Calculated properties

At the mTASK level, the neutral point defect V_La in lanthanum indate (LaInO₃) [P2₁/m] (30-atom cell) shows a cell spin magnetic moment of 3 Bohr magnetons and a highest spin moment of any atom of 0.712 Bohr magnetons.